Calculated properties

formula	symmetry	case	functional	surface energy per unit area [J/m2]
CaBi2O4	C2/c	(10-1) surface	DFT (r2SCAN)	0.28
Cs3SbTe4	Pnma	(010) surface	r²SCAN+rVV10	0.22
(010)-oriented BiKMg2Se surface	Cmcm, No. 63	-	r²SCAN+rVV10	0.30
(110)-oriented Ag4Cs7 surface	C2/m, No. 12	-	DFT-PBEsol	0.12
(011)-oriented Cs3O5Re surface	P212121, No. 19	-	DFT (r2SCAN)	0.18
(031)-oriented BeLi2O4Si surface	P21/c, No. 14	-	DFT (r2SCAN)	0.86
(100)-oriented Co4Zn9 surface	I-43m, No. 217	-	DFT (r2SCAN)	1.61
(110)-oriented ordered InAs0.75P0.25 surface	Pmm2, No. 25	-	r²SCAN+rVV10	0.87